{"formula": "Si(110), with one H on each top Si atom", "case": "etch step (*Si)Si(OH)3 + H2O(g) → *SiH + Si(OH)4(g) (H2O breaking the last Si-Si back bond; once the site has reacted with 2 H2O), 1.25 nm² cell", "xc": "transition-state theory on HSE06-D3(BJ)//r2SCAN+rVV10 with a CCSD(T) cluster correction", "remark": "r2SCAN+rVV10 missed its lab check on barriers", "log10(r/s⁻¹) for barrier crossing per vacant site from the gas at 1 Torr and 25 °C": -13.1, "log10(r/s⁻¹) for barrier crossing per vacant site from the gas at 1 Torr and 250 °C": -6.8, "log10(r/s⁻¹) for barrier crossing per vacant site from the gas at 1 Torr and 600 °C": -3.4, "log₁₀[k(25 °C)/s⁻¹] for reaction from the adsorbed complex": -9.0, "log₁₀[k(250 °C)/s⁻¹] for reaction from the adsorbed complex": -0.2, "log₁₀[k(600 °C)/s⁻¹] for reaction from the adsorbed complex": 4.5}